DFT results

CaY2Ir2 [P4/mbm] by r²SCAN => N(EF) including spin-orbit coupling 0.50 per eV per atom, atomisation energy per atom including spin-orbit effects 5.21 eV per atom
orthorhombic GeNiPtRh [Fmmm] by r²SCAN => N(EF) including spin-orbit coupling 0.50 per eV per atom
BaOs2Si2 [Fddd] by r²SCAN => N(EF) including spin-orbit coupling 0.27 per eV per atom
orthorhombic CoNiPt [Imm2] by r²SCAN => N(EF) including spin-orbit coupling 0.73 per eV per atom, atomisation energy per atom including spin-orbit effects 4.87 eV per atom
tetragonal La2Pt4SbSi3 [P-4m2] by r²SCAN => N(EF) including spin-orbit coupling 0.52 per eV per atom
tetragonal AuNiPt4 [P4/mmm] by r²SCAN => N(EF) including spin-orbit coupling 0.74 per eV per atom
monoclinic HfRb3Sc2Te6 [C2/m] by r²SCAN+rVV10 => N(EF) including spin-orbit coupling 0.44 per eV per atom
tetragonal AuBa2Mg [P4/mmm] by r²SCAN => N(EF) including spin-orbit coupling 1.02 per eV per atom
tetragonal AuCuSn2Sr [I-4m2] by r²SCAN => N(EF) including spin-orbit coupling 0.32 per eV per atom
trigonal GaIr3Sc2 [P-3m1] by r²SCAN => N(EF) including spin-orbit coupling 0.04 per eV per atom
orthorhombic Pd5Ta [Cmmm] by r²SCAN => N(EF) including spin-orbit coupling 0.48 per eV per atom
orthorhombic CoTe4Ti4 [Ibam] by r²SCAN+rVV10 => N(EF) including spin-orbit coupling 0.44 per eV per atom
tetragonal CoIrLaP2 [I-4m2] by r²SCAN => N(EF) including spin-orbit coupling 0.55 per eV per atom, atomisation energy per atom including spin-orbit effects 5.34 eV per atom
Hf2IrZn [P21/m] by r²SCAN => N(EF) including spin-orbit coupling 0.42 per eV per atom, atomisation energy per atom including spin-orbit effects 5.68 eV per atom
hexagonal GaSb3Ti5 [P63/mcm] by r²SCAN => N(EF) including spin-orbit coupling 0.51 per eV per atom
tetragonal CuFe2Hf3 [P4/mmm] by r²SCAN => N(EF) including spin-orbit coupling 0.66 per eV per atom, atomisation energy per atom including spin-orbit effects 5.34 eV per atom
hexagonal Au3In6Sr2 [P-62m] by r²SCAN => N(EF) including spin-orbit coupling 0.34 per eV per atom
Ba8Pt4Ag [Cm] by r²SCAN => N(EF) including spin-orbit coupling 0.40 per eV per atom
tetragonal IrNb2Ti2 [I4/mmm] by r²SCAN => N(EF) including spin-orbit coupling 0.81 per eV per atom, atomisation energy per atom including spin-orbit effects 6.11 eV per atom
monoclinic H5LaPt [C2/c] by r²SCAN => N(EF) including spin-orbit coupling 0.08 per eV per atom, atomisation energy per atom including spin-orbit effects 3.51 eV per atom
monoclinic AuCa3Ni [C2/m] by r²SCAN => N(EF) including spin-orbit coupling 0.68 per eV per atom
orthorhombic SnZr3 [Cmcm] by r²SCAN => N(EF) including spin-orbit coupling 0.69 per eV per atom
tetragonal LaSTe [P4/nmm] by r²SCAN+rVV10 => N(EF) including spin-orbit coupling 0.23 per eV per atom
orthorhombic Ag2AuZn4 [Cmmm] by r²SCAN => N(EF) including spin-orbit coupling 0.25 per eV per atom
rhombohedral AmCl18KNb6 [R3] by r²SCAN+rVV10 => N(EF) including spin-orbit coupling 0.46 per eV per atom
tetragonal In4Mg4Sn5 [I4/m] by r²SCAN => N(EF) including spin-orbit coupling 0.42 per eV per atom
SrAg2AuBr8 [P2/m] by r²SCAN+rVV10 => N(EF) including spin-orbit coupling 0.33 per eV per atom
orthorhombic Ir5NbZr6 [Cmmm] by r²SCAN => N(EF) including spin-orbit coupling 0.55 per eV per atom, atomisation energy per atom including spin-orbit effects 6.76 eV per atom
Fe4Pt5Cu [P4/mmm] by r²SCAN => N(EF) including spin-orbit coupling 0.59 per eV per atom, atomisation energy per atom including spin-orbit effects 5.11 eV per atom
Ti5Au [Cmmm] by r²SCAN => N(EF) including spin-orbit coupling 0.61 per eV per atom
tetragonal Hf2IrTa2 [I4/mmm] by r²SCAN => N(EF) including spin-orbit coupling 0.92 per eV per atom, atomisation energy per atom including spin-orbit effects 7.11 eV per atom
tetragonal Bi4La2NiRh [P-4m2] by r²SCAN+rVV10 => N(EF) including spin-orbit coupling 0.72 per eV per atom